Within harmonic transition-state theory on RPBE//rev-vdW-DF2, the reaction NH3* → NH2* + H* on Ru(0001) precovered with 1.9 (MeCp) per nm² (1.59 nm² cell) is found to have a log10 of the forward rate constant in s⁻¹ at 200 °C of 2.8, a log10 of the forward rate constant in s⁻¹ at 300 °C of 4.5, a log10 of the forward rate constant in s⁻¹ at 400 °C of 5.8 and a log10(k_rev/s⁻¹) at 300 °C, per site at unit coverages of 3.2.

Within harmonic transition-state theory on RPBE//rev-vdW-DF2, the reaction Rh(MeCp)(chd)* → Rh(MeCp)* + chd* on Rh(211) precovered with 7.3 CO per nm² (1.78 nm² cell, chd: 1,3-cyclohexadiene) (remark: the saddle has no imaginary mode on a rigid slab; the layer rearranges into a higher form than its reference, and a lower one may exist; the saddle is mainly another motion than the bond's breaking; may be too fast, as any rise to the separated fragments isn't counted; the reactant is unbound in this method, so this means little) is found to have a log10 of the forward rate constant in s⁻¹ at 200 °C of -14.0, a log10 of the forward rate constant in s⁻¹ at 300 °C of -9.4 and a log10 of the forward rate constant in s⁻¹ at 400 °C of -6.2.

the bond scission of adsorbed CHCHCCHO that gives CHCHCCO* and H* on iridium (100) was studied in harmonic transition-state theory on optB88-vdW//rev-vdW-DF2 (remark: the same calculation in rev-vdW-DF2 missed its lab check on barriers), where its log10 of the forward rate constant in s⁻¹ at 200 °C equals 8.0, its log10 of the forward rate constant in s⁻¹ at 300 °C equals 9.1, its log10 of the forward rate constant in s⁻¹ at 400 °C equals 9.9 and its log10(k_rev/s⁻¹) at 300 °C, per site at unit coverages equals 7.8.

Within harmonic transition-state theory on r²SCAN+rVV10//rev-vdW-DF2, the dissociation HCOOH* → CHOH* + O* on the Mo(110) surface precovered with 1.1 toluene molecules per nm² (1.75 nm² of surface per periodic cell) (remark: the same calculation in rev-vdW-DF2 missed its lab check on clean surfaces' barriers) is found to have a log10 of the forward rate constant in s⁻¹ at 200 °C of 8.1, a log10 of the forward rate constant in s⁻¹ at 300 °C of 9.0, a log10 of the forward rate constant in s⁻¹ at 400 °C of 9.6 and a log10(k_rev/s⁻¹) at 300 °C, per site at unit coverages of -2.8.